DFT results

r²SCAN run on EuFe2P2 (space group I4/mmm) (remark: may be too low, without LO-TO splitting) finished: highest phonon frequency = 374 cm-1
r²SCAN run on MgZnS2 (space group P3m1) finished: vibrational free energy (50 K) = 42 meV/atom, vibrational free energy (100 K) = 40 meV/atom, vibrational free energy (200 K) = 25 meV/atom, vibrational free energy (298 K) = 1 meV/atom, vibrational free energy (600 K) = -113 meV/atom, vibrational free energy (1000 K) = -322 meV/atom